Simulation summary

Task: estimate the PET-MAD-S 1.6 (machine-learned potential) result for Ti2ZnGa5 (space group Cmmm).
Answer: formation energy -0.34 eV per atom

Task: estimate the PET-OMAD-S (machine-learned potential) result for ZrPd6Sb (space group P4/mmm).
Answer: formation energy -0.63 eV per atom